Calculations on TiGe in R-3m, #166 with DFT-LDA yield an E_form of -0.39 eV per atom.